Computed values

compound	space group	method	lowest Γ-point phonon frequency excluding acoustic modes (imaginary reported as negative) [cm⁻¹]	ab-plane electron-phonon resistivity at 300 K [μΩ-cm]	c-axis electron-phonon resistivity at 300 K [μΩ-cm]	electron-phonon coupling constant λ	conduction-electron mean free path at 300 K [nm]
MgPt4ZnSb	P4/mmm, No. 123	DFT (PBEsol)	72.42	6.787	4.639	0.225	22.30